According to LDA, a neutral vacancy on the Ni sublattice (site 3 of 4) in orthorhombic Mn2PtNi9 (Cmmm, orthorhombic) (24-site supercell) has an average DOS within approximately ±0.4 eV of the Fermi level of 1.453 states/eV per atom, a spin polarization ratio near the Fermi energy of -12.59 %, a net spin magnetization integrated over the cell of 22.46 Bohr magnetons and a largest single-site spin moment (m_max) of 3.333 Bohr magnetons. At the PBEsol level, a Cd-for-Zn substitution in cubic AgZn4In (F-43m, cubic) (1 in every 16 substituted) (remark: doubtful) shows an average DOS within approximately ±0.4 eV of the Fermi level of 0.278 states/eV per atom. At the HSE06 level, a Zn-for-Al substitution in monoclinic Co4PtNiAl2 (C2/m, monoclinic) (1 in every 8 substituted) shows an average DOS within approximately ±0.4 eV of the Fermi level of 0.233 states/eV per atom, a spin polarization ratio near the Fermi energy of 7.56 %, a net spin magnetization integrated over the cell of 31.47 Bohr magnetons and a largest single-site spin moment (m_max) of 2.124 Bohr magnetons. According to BEEF-vdW, a neutral interstitial H atom in orthorhombic YAuSi (Pnma, orthorhombic) (24-site supercell) has an average DOS within approximately ±0.4 eV of the Fermi level of 0.395 states/eV per atom.